HSE06 on r2SCAN+rVV10 geometries gives an Si_Hf + V_O complex at the (100)-plane 180° domain wall in Pca2₁ orthorhombic HfO$_{2}$ (with the tetragonal pattern reversed and the polar layers in register, charge 0, defect at (0, 0, 0) and (0.25, -0.25, 0.25) of the non-polar parent's cell, 3-fold O site, one defect per 51 Å² of wall, wall moving with oxygen crossing the cation plane) (remark: not checked against measurements; the defect partly reverses its neighbours; a well on the path isn't counted) a highest overall energy barrier for domain-wall motion past the defect in the easier direction of 0.963 eV and a largest overall uphill energy for the domain wall to get past the defect, harder of the two directions of 1.510 eV.
PBEsol on r2SCAN+rVV10 geometries predicts that a proton bound to O at the head-to-tail 90° domain wall on (011) in polar orthorhombic (Pca21) Hf0.5Zr0.5O2 (a twin that exchanges b and c, by the operation (a,c,b), cations ordered in planes that alternate along a, charge +1, defect at (0.25, 0.75, 0.75) of the non-polar parent's cell, 3-fold O site, one defect per 75 Å² of wall, wall moving with oxygen staying in its cation tetrahedron) (remark: not checked against measurements; the periodic cell distorts the wall's potential step; the wall slides freely from some places; uncorrected for its images' field, which can attract the wall) has a highest overall energy barrier for domain-wall motion past the defect in the easier direction of 0.368 eV and a largest overall uphill energy for the domain wall to get past the defect, harder of the two directions of 0.608 eV.
PBEsol on r2SCAN+rVV10 geometries predicts that an Si_Hf + V_O complex at the (100)-plane 180° domain wall in Pca2₁ orthorhombic Hf$_{0.5}$Zr$_{0.5}$O$_{2}$ (with the tetragonal pattern reversed and the polar layers in register, cations ordered in planes that alternate along c, charge 0, defect at (0, 0, 0) and (0.25, -0.25, 0.25) of the non-polar parent's cell, 3-fold O site, one defect per 51 Å² of wall, wall moving with oxygen crossing the cation plane) (remark: not checked against measurements; the defect partly reverses its neighbours; the wall slides freely from some places; an upper bound) has a highest overall energy barrier for domain-wall motion past the defect in the easier direction of 1.111 eV and a largest overall uphill energy for the domain wall to get past the defect, harder of the two directions of 1.215 eV.